Calculated properties

We ran EAM (force field) on TiW (#65) (+1.2% shear strain between [010] and [100]) and found that its lowest optical-branch frequency at the BZ center (negative for an imaginary mode) is 99.44 cm-1.
When Mn5Ir7B3 (#10) is calculated with GGA-PBE, the a-axis length is 11.22 angstrom, the cell parameter along the b axis is 2.856 angstrom, the unit-cell parameter c is 11.85 angstrom and the β (conventional cell) is 90.10 degrees.